Computed values

## Ir₃Si (space group I4/mcm, tetragonal)
LDA results
remark: doubtful: it includes the strain energy of another functional's geometry
formation energy from the elements: -0.41 eV atom⁻¹
experimental value: formation enthalpy -36.7 kcal/mol (298 K)

## Ca₂Zn₃O₅ (space group R3m, rhombohedral)
HSE06 results
formation energy from the elements: -1.95 eV atom⁻¹

## VPtNi (space group P6̄m2, hexagonal)
optB86b-vdW results
formation energy from the elements: -0.36 eV atom⁻¹

## Sc2ZnGeO6 (space group R-3)
MS1 results
formation energy from the elements: -2.57 eV atom⁻¹